## AgGaRe2 (P4/mmm), under an applied pressure of 8 GPa
BLYP results
density of states within about 0.2 eV of the Fermi level: 0.842 states/eV per atom
mean Fermi velocity: 4.495 10⁵ m/s

## AlCu2O4Sc (C2/m), applied [010]–[100] shear of +6.75%
PBEsol results
theoretical band gap: 2.0 eV

## C15 HfV2 (Fd-3m)
r2SCAN results
density of states within about 0.2 eV of the Fermi level: 2.260 states/eV per atom

## zinc oxide (R-3m), using the NiO cell parameters
PET-OMat-S (machine-learned potential) results
bulk modulus: 227 GPa
measured: unstrained ZnO (wurtzite, P63mc): bulk modulus = 142.56 GPa (single crystal, 298 K, adiabatic, Hill average, ultrasonic pulse)